## InGaZnO4 quenched into the amorphous state at 270 K ps⁻¹, O atom (bonded to 1 Ga and 2 Zn; 3.28 Å from the defect) at an O vacancy holding one H (charge +1; as H on metal; the missing O was bonded to 1 In and 3 Zn; nearest metals Zn at 1.9 Å, Zn at 1.9 Å, Zn at 2.3 Å, In at 2.4 Å and Ga at 3.6 Å)
LAK on r²SCAN geometries results
remark: such values missed their lab check; a learned potential made the glass
quadrupole coupling C_Q of ¹⁷O: 3.54 MHz